DFT results

[DFT-LDA] ZnSnGeO5 (space group C2/c, #15) (remark: doubtful: it includes the strain energy of another functional's geometry): heat of formation = -1.87 eV/atom
[vdW-DF3-opt1] (100)-oriented SrSiAs2O8 surface (space group C2/m, #12), 11.8 Å film: calculated bandgap energy = 0.00 eV
[r²SCAN] La3NPBi (space group P2_1/m, #11), neutral vacant P site, 24-atom cell: density of electronic states g(E) within roughly 0.4 eV on either side of the Fermi level = 0.370 states/eV per atom
[PBEsol+DMFT] RuCo2AlC (space group P4/mmm, #123): largest long-lived d-shell local moment in the paramagnetic state = 0.311 μB, largest equal-time local magnetic moment of any d shell = 1.477 μB
[r²SCAN] (010)-oriented CrZrTaC3 surface (space group Imm2, #44), 4.5 Å film: density of electronic states g(E) within roughly 0.2 eV on either side of the Fermi level = 0.316 states/eV per atom, spin polarisation near the Fermi level = 38.15 %, largest atomic spin magnetic moment = 2.484 μB
[r²SCAN] Ga4Al4N7P (space group Pm, #6), substitutional Pb on the Al site (site 1 of 4), 1 in 8: calculated E_LUMO − E_HOMO = 0.000 eV
[r²SCAN+rVV10] CoO2, Pd substituting for Co in a sheet, 1 in 12: substitution energy E_sub = 1.86 eV
[HSEsol] (001)-oriented Cs4RuO4 surface (space group I4/m, #87), 8.8 Å film (remark: not the ground state): largest atomic spin magnetic moment = 1.189 μB
[r²SCAN+rVV10] (100)-oriented ordered GaP0.4As0.2Sb0.4 surface (space group Imm2, #44), 8.1 Å film: electron affinity χ = 4.05 eV
[GGA-PBEsol] SrBiO2Cl (space group P2_1/m, #11): lowest optical phonon frequency at Γ (imaginary shown as negative) = 66.55 cm⁻¹
[PET-OMAD-S (machine-learned potential)] Hf2Nb2CN3 (space group P2/m, #10), neutral B interstitial, 32-atom cell, from the pure elements: formation energy = 3.74 eV
[GGA-PBEsol] (10-10)-oriented ordered Mg0.5Zn0.5HfPt2 surface (space group R-3m, #166), 3.9 Å film: work function Φ = 4.16 eV
[r²SCAN+rVV10] SnPtO4 (space group P2/m), V substituting for Sn, 1 in 4: calculated widest DOS gap near the Fermi level EF = 0.621 eV, calculated E_LUMO − E_HOMO = 0.621 eV
[GGA-PBEsol] Rb4Hg2O (space group C2/m, #12): density of electronic states g(E) within roughly 0.2 eV on either side of the Fermi level = 0.356 states/eV per atom, Hill-averaged shear modulus GH = 4.39 GPa, Young's modulus (Voigt–Reuss–Hill average) = 11.48 GPa, νH = 0.308, longitudinal wave speed cL in a polycrystal = 1.817 km s⁻¹, aggregate shear-wave velocity VS = 0.958 km s⁻¹
[HSE] ZnCoTe2O6 (space group P2_1/c, #14): V/N = 12.2 Å^3/atom
[DFT-LDA] NpCuPO (space group P4/nmm, #129): density of electronic states g(E) within roughly 0.4 eV on either side of the Fermi level = 1.237 states/eV per atom, spin polarisation near the Fermi level = 93.04 %, largest atomic spin magnetic moment = 2.621 μB
[MS0] (10-11)-oriented Ti2Pd2Sn surface (space group R-3m, #166), 3.7 Å film: work function Φ = 3.82 eV
[HSE] (100)-oriented Pd8SbSe2 surface (space group C2/m, #12), 13.9 Å film: work function Φ = 4.81 eV
[r²SCAN+D3(BJ)-ATM] AgIn2AsSe2 (space group I-4m2, #119): V/N = 27.9 Å^3/atom
[r²SCAN] TiWN2 (space group P3m1), neutral W vacancy (site 2 of 2), 32-atom cell: density of electronic states g(E) within roughly 0.4 eV on either side of the Fermi level = 0.518 states/eV per atom
[HSE] Ti4Si2CdSb5 (space group C2, #5), close pair: density of electronic states g(E) within roughly 0.4 eV on either side of the Fermi level = 0.420 states/eV per atom
[HSE] KLi2As (space group R-3m): heat of formation = -0.67 eV/atom
[HISS] Li4CuNBr2 (space group Immm, #71), substitutional Te on the Br site, 1 in 10 (remark: doubtful: the cells may be in different spin or electronic states, so their differences needn't come from the stated change): calculated widest DOS gap near the Fermi level EF = 1.817 eV, calculated E_LUMO − E_HOMO = 1.067 eV, largest atomic spin magnetic moment = 0.364 μB
[r²SCAN] MgScPd6 (space group P4/mmm, #123): unit cell dimension a = 3.960 Å, lattice parameter c = 7.885 Å